Calculations on Mo (Im-3m) (in shear on (110) along [1-10], other stresses relaxed) with DFT (PBEsol) yield a true shear stress (at 1.4% shear strain) of 2.30 GPa, a true shear stress (at 3.5% shear strain) of 5.72 GPa, a true shear stress (at 7% shear strain) of 10.9 GPa, a true shear stress (at 10.5% shear strain) of 15.3 GPa, a true shear stress (at 14% shear strain) of 18.1 GPa and a true shear stress (at 16% shear strain) of 18.7 GPa.
With r2SCAN meta-GGA, we obtain for AlN (P6_3mc) (wurtzite phase, under pure shear stress on the (11-22) plane in the [-1-123] direction) a true shear stress (at 21% shear strain) of 21.8 GPa, a true shear stress (at 24.5% shear strain) of 22.2 GPa, a true shear stress (at 26.2% shear strain) of 21.9 GPa and a true shear stress (at 28% shear strain) of 21.1 GPa.
With RPBE, we obtain for an ordered substitutional alloy with Sb occupying 1/16 of the Si sites in Si (Fd-3m) (electrically neutral F-43m cell of Si15Sb, shear loading along [11-2] on (111), fully relaxed apart from the imposed shear) a true shear stress (at 21% shear strain) of 5.58 GPa, a true shear stress (at 24.5% shear strain) of 6.23 GPa, a true shear stress (at 28% shear strain) of 6.53 GPa, a true shear stress (at 31.5% shear strain) of 6.60 GPa, a true shear stress (at 35% shear strain) of 6.55 GPa and a true shear stress (at 38.5% shear strain) of 6.49 GPa.
Calculations on WSi2 (I4/mmm) (C11b structure, (013)[100] shear, all other stress components relaxed) with RPBE yield a true shear stress (at 18.8% shear strain) of 26.1 GPa, a true shear stress (at 21% shear strain) of 25.5 GPa and a true shear stress (at 24.5% shear strain) of 21.0 GPa.
With DFT (PBEsol), we obtain for GaN (P6_3mc) (wurtzite-type, shear along [1-100] on (0001) superimposed on a constant 8 GPa hydrostatic pressure, other stresses relaxed, stress and strain excluding the hydrostatic preload) a true shear stress (at 1.4% shear strain) of 1.26 GPa, a true shear stress (at 3.5% shear strain) of 3.16 GPa, a true shear stress (at 7% shear strain) of 6.21 GPa, a true shear stress (at 10.5% shear strain) of 9.08 GPa, a true shear stress (at 14% shear strain) of 11.7 GPa and a true shear stress (at 17.5% shear strain) of 13.9 GPa.
Calculations on Cu (Fm-3m) (under a constant hydrostatic pressure of 4 GPa, in shear on (111) along [11-2], other stresses relaxed, stress and strain counted from the hydrostatic state) with r2SCAN meta-GGA yield a true shear stress (at 1.4% shear strain) of 0.53 GPa, a true shear stress (at 3.5% shear strain) of 1.21 GPa, a true shear stress (at 7% shear strain) of 2.02 GPa, a true shear stress (at 10.5% shear strain) of 2.43 GPa, a true shear stress (at 12.2% shear strain) of 2.50 GPa and a true shear stress (at 14% shear strain) of 2.50 GPa.
Calculations on InP (F-43m) ((110)[001] shear loading, all other σij = 0) with DFT (PBEsol) yield a true shear stress (at 21% shear strain) of 8.76 GPa, a true shear stress (at 24.5% shear strain) of 9.86 GPa, a true shear stress (at 26.2% shear strain) of 10.2 GPa and a true shear stress (at 26.7% shear strain) of 10.1 GPa.